α-gallium(III) nitride, Mn–F defect pair (MnGa–FN), charge +1, spin 5/2, about Cs symmetry, nucleus: Ga with 4 N at 1.91 to 1.97 Å, 3.2 Å from the atom with the most spin, mean of 2 alike
functional: DD-PBE0 on HSE06 geometries
CQ(⁶⁹Ga): 9.09 MHz
net unpaired spin inside the atomic Voronoi polyhedron: 0.009 electrons

beta-gallia in #12, Li–Al defect pair (LiGa–AlGa), charge 0, spin 1, on the Ga site with 4 O at a mean 1.84 Å and the Ga site with 6 O at a mean 2.00 Å, about C1 symmetry, nucleus: Ga with 4 O at 1.81 to 1.90 Å, 4.69 Å from the atom with the most spin
functional: HSE
CQ(⁶⁹Ga): -23.6 MHz
asymmetry parameter η: 0.86
net unpaired spin inside the atomic Voronoi polyhedron: -0.007 electrons
atomic s spin population ρs (PAW sphere): -0.005 electrons
l = 1 component of the spin population in the atom's PAW sphere: -0.010 electrons
d-orbital spin population in the atom's PAW sphere: 0.005 electrons

IGZO in #10, N–N defect pair (NO–NO), Ga and Zn ordered in rows, charge -1, spin 1/2, on the O site with 2 Ga and 2 Zn at a mean 2.03 Å and the O site with 2 Ga and 2 Zn at a mean 2.03 Å, about C1 symmetry, nucleus: Ga with 2 N at 1.87 to 1.94 Å and 2 O at 1.90 to 1.98 Å, 1.94 Å from the atom with the most spin
functional: PBEsol on HSE06 geometries
CQ(⁶⁹Ga): -37.6 MHz
net unpaired spin inside the atomic Voronoi polyhedron: -0.005 electrons

alpha-aluminium oxide in #167, N–Ga defect pair (NO–GaAl), charge +2, spin 1/2, about C1 symmetry, nucleus: Ga with 5 O at 1.82 to 2.13 Å, part of the defect, 2.64 Å from the atom with the most spin
functional: HSE
CQ(⁶⁹Ga): 31.6 MHz
asymmetry parameter η: 0.27
net unpaired spin inside the atomic Voronoi polyhedron: 0.004 electrons
atomic s spin population ρs (PAW sphere): -0.002 electrons
l = 1 component of the spin population in the atom's PAW sphere: -0.003 electrons
d-orbital spin population in the atom's PAW sphere: 0.004 electrons

bixbyite In2O3 in Ia-3, Al on In's site next to Ga on In's site, charge +1, spin 1/2, on the In site with 6 O at a mean 2.18 Å and the In site with 6 O at a mean 2.19 Å, about C1 symmetry, nucleus: Ga with 5 O at 1.91 to 2.06 Å, part of the defect, 2.71 Å from the atom with the most spin
functional: r²SCAN on HSE06 geometries
remark: the sign means little, as η is near 1
CQ(⁶⁹Ga): -15.1 MHz